Simulation summary

Crystal & Symmetry & Case & Method & Remark & Result \\
\hline
Os2Al3 & I4/mmm, tetragonal & substitutional Al on the Os sublattice paired with a single Os vacancy & RPBE & the same calculation in r2SCAN missed its lab check on diffusion in compounds; a lower path may exist; uses lower magnetic states in which it wasn't relaxed & migration barrier along c 2.70 eV; activation energy for diffusion along c (formation + migration), stoichiometric crystal at 300 °C 5.31 eV \\
WSi2 & I4/mmm, tetragonal & vacancy-mediated indium diffusion, substituting for Si, as a complex with a vacant Si site & optB86b-vdW on r²SCAN geometries & not checked against measurements; activation energies built on it missed their lab check & activation energy for migration within the (001) plane 0.81 eV; upper bound on the migration barrier for three-dimensional diffusion 1.50 eV; highest saddle-point energy for solute jumps, relative to the most stable solute–vacancy pair 0.47 eV \\